First-principles data

At the DFT (PBEsol) level, HfMn2Ni9 (P4/mmm) (+1.5% uniaxial strain along [100], other dimensions held) shows an electronic DOS in a window of about ±0.4 eV centered on the Fermi energy of 0.964 states/eV per atom, a spin polarization near EF of 13.97 %, a maximum local spin moment of 3.204 μB, a strain energy Es of 2.159 meV atom⁻¹ and a longitudinal stress in uniaxial tension (+) or compression (−) of 4.132 GPa.

According to DFT-LDA, NbO12P6 (R-3) (+2.4% (0001) biaxial strain) has an electronic DOS in a window of about ±0.4 eV centered on the Fermi energy of 0.286 states/eV per atom.

According to WC, In5Ru6Sn (Cmmm) has an electronic DOS in a window of about ±0.4 eV centered on the Fermi energy of 0.998 states/eV per atom.

At the HSE06 hybrid DFT level, CrBiTe2 (R-3m) (at 4.5 GPa) shows an electronic DOS in a window of about ±0.4 eV centered on the Fermi energy of 0.242 states/eV per atom and a maximum local spin moment of 3.083 μB.

According to DFT (PBEsol), Ta4Ru2NiAl9 (P4mm) (-1.5% biaxial strain in the (001) plane) has an electronic DOS in a window of about ±0.4 eV centered on the Fermi energy of 0.663 states/eV per atom, a strain energy Es of 3.844 meV atom⁻¹ and a ⟨σ∥⟩ (tension positive) of -2.932 GPa.

According to BEEF-vdW, BaO8V3 (C2/m) ((001) plane strained biaxially by +2%, remaining dimensions unchanged) (remark: doubtful: the average over energy may be far from the value at the Fermi level itself, and can even change the other way) has an electronic DOS in a window of about ±0.4 eV centered on the Fermi energy of 0.280 states/eV per atom.

According to DFT-LDA, Ag8Al2P (C2/m) has an electronic DOS in a window of about ±0.4 eV centered on the Fermi energy of 0.315 states/eV per atom.

At the PBEsol+D3 level, Cu3AsTe4 (Pmn21) (-0.75% biaxial strain in the (001) plane) shows an electronic DOS in a window of about ±0.4 eV centered on the Fermi energy of 0.476 states/eV per atom.

According to DFT-LDA, YMnC2 (Cmcm) (spins parallel) has an electronic DOS in a window of about ±0.4 eV centered on the Fermi energy of 0.542 states/eV per atom, a spin polarization near EF of -0.33 % and a maximum local spin moment of 1.326 μB.

At the rev-vdW-DF2 level, Pt4S7Se3Ta (P3m1) shows an electronic DOS in a window of about ±0.4 eV centered on the Fermi energy of 0.249 states/eV per atom.

At the r2SCAN meta-GGA level, Mn3Nb2V (P63/mmc) (120-degree spin ordering) (remark: doubtful) shows an electronic DOS in a window of about ±0.4 eV centered on the Fermi energy of 1.129 states/eV per atom, a maximum local spin moment of 2.524 μB and an E − E(FM start) of 80.85 meV per Mn atom.

According to DFT (PBEsol), WPO4F (C2/c) (+2% biaxial strain in the (001) plane, other dimensions held) has an electronic DOS in a window of about ±0.4 eV centered on the Fermi energy of 0.715 states/eV per atom, a strain energy Es of 4.676 meV atom⁻¹ and a ⟨σ∥⟩ (tension positive) of 3.325 GPa.

At the DFT (PBEsol) level, Sc2Co3Al (P63/mmc) shows an electronic DOS in a window of about ±0.4 eV centered on the Fermi energy of 1.183 states/eV per atom, a GH of 57.69 GPa, a Hill-averaged Young's modulus of 153.4 GPa, an elastic stiffness c11 of 262.2 GPa, an elastic stiffness c12 of 90.86 GPa and an elastic stiffness c13 of 99.68 GPa.

At the GFN1-xTB (tight binding) level, C2Ge5Si6Sn (R3m) (at 6 GPa) shows an electronic DOS in a window of about ±0.4 eV centered on the Fermi energy of 0.115 states/eV per atom.

According to r2SCAN meta-GGA, AsCoPd (Pnma) has an electronic DOS in a window of about ±0.4 eV centered on the Fermi energy of 0.480 states/eV per atom and a total-energy difference E − E_P4/nmm of 40.37 meV atom⁻¹.

At the r2SCAN meta-GGA level, Co6Ta7 μ phase (+1% (0001) biaxial strain) shows an electronic DOS in a window of about ±0.4 eV centered on the Fermi energy of 0.967 states/eV per atom, a strain energy Es of 3.695 meV atom⁻¹ and a ⟨σ∥⟩ (tension positive) of 4.280 GPa.

According to r2SCAN meta-GGA, Co2Sc3Zn (P4/mmm) (treated as non-magnetic) has an electronic DOS in a window of about ±0.4 eV centered on the Fermi energy of 0.563 states/eV per atom and a relative energy (reference: run with ferromagnetic initial moments) of 198.2 meV per Co atom.

At the r2SCAN meta-GGA level, Mn3Pt (P-4m2) shows an electronic DOS in a window of about ±0.4 eV centered on the Fermi energy of 0.626 states/eV per atom and a maximum local spin moment of 3.379 μB. Experiment gives Mn3Pt (cubic, Pm-3m) an ordered moment of 3 μB (for Mn, 77 K).

According to r2SCAN meta-GGA, AsMnRu2 (P4/mmm) (parallel spin alignment) has an electronic DOS in a window of about ±0.4 eV centered on the Fermi energy of 0.516 states/eV per atom, a spin polarization near EF of 67.13 % and a maximum local spin moment of 3.553 μB.

At the r2SCAN meta-GGA level, GeNb3O6 (P6322) (in the Nb3SnO6 lattice) shows an electronic DOS in a window of about ±0.4 eV centered on the Fermi energy of 0.417 states/eV per atom.

According to PBEsol+SOC, Ca4Ir2N4PdPt (Fmmm) has an electronic DOS in a window of about ±0.4 eV centered on the Fermi energy of 0.360 states/eV per atom.

At the DFT (PBEsol) level, ScNi4As2 (P42/mnm) shows an electronic DOS in a window of about ±0.4 eV centered on the Fermi energy of 0.728 states/eV per atom.

According to r2SCAN meta-GGA, WCrNi6 (Pmm2) has an electronic DOS in a window of about ±0.4 eV centered on the Fermi energy of 0.875 states/eV per atom and a maximum local spin moment of 2.626 μB.

At the HSE06 hybrid DFT level, Co4RhS8V (R3m) shows an electronic DOS in a window of about ±0.4 eV centered on the Fermi energy of 0.357 states/eV per atom.

According to TPSS, CaHfN2 (Imma) (P-1 configuration) has an electronic DOS in a window of about ±0.4 eV centered on the Fermi energy of 0.106 states/eV per atom.

At the r2SCAN meta-GGA level, Cd2S3Sn4Te3 (P3m1) shows an electronic DOS in a window of about ±0.4 eV centered on the Fermi energy of 0.093 states/eV per atom.

At the PBEsol+SOC level, Be5Fe (F-43m) (antiferromagnetic order between adjacent (001) planes) shows an electronic DOS in a window of about ±0.4 eV centered on the Fermi energy of 0.589 states/eV per atom, a maximum local spin moment of 1.145 μB, a maximum absolute site-resolved orbital moment m_orb of 0.065 μB and a total energy with respect to the ferromagnetically initialised solution of 34.92 meV per Fe atom.

At the DFT (PBEsol) level, ordered Ba0.5Ca0.5Pb2 (Pnma) (+4.5% (010) biaxial strain) shows an electronic DOS in a window of about ±0.4 eV centered on the Fermi energy of 0.560 states/eV per atom, a strain energy Es of 23.12 meV atom⁻¹ and a ⟨σ∥⟩ (tension positive) of 2.169 GPa.

At the DFT (PBEsol) level, NiSiZr2 (Amm2) shows an electronic DOS in a window of about ±0.4 eV centered on the Fermi energy of 1.037 states/eV per atom and an energy per atom referenced to the Pmma atomic arrangement of -61.95 meV atom⁻¹.

At the optPBE-vdW level, Co4Ga3V (Cmcm) shows an electronic DOS in a window of about ±0.4 eV centered on the Fermi energy of 0.744 states/eV per atom, a spin polarization near EF of 29.59 % and a maximum local spin moment of 0.530 μB.

At the vdW-DF-C09 level, Ge2SSeY4 (R3m) shows an electronic DOS in a window of about ±0.4 eV centered on the Fermi energy of 0.390 states/eV per atom.

At the TM level, Al12CuRu (R-3) shows an electronic DOS in a window of about ±0.4 eV centered on the Fermi energy of 0.349 states/eV per atom.